DFT results

| crystal | symmetry | method | remark | formation energy [eV/atom] |
|---|---|---|---|---|
| monoclinic Ru2PtCuAl2 | #5 | r2SCAN+rVV10 | - | -0.38 |
| tetragonal HfZr2Au | #123 | PET-OMat-S (machine-learned potential) | - | -0.33 |
| tetragonal Sc2RuFe | #123 | RPA@PBEsol | doubtful: it includes the strain energy of another functional's geometry | -0.26 |
| trigonal ZrSnSe2Te2 | #156 | LAK | doubtful: it includes the strain energy of another functional's geometry | -0.66 |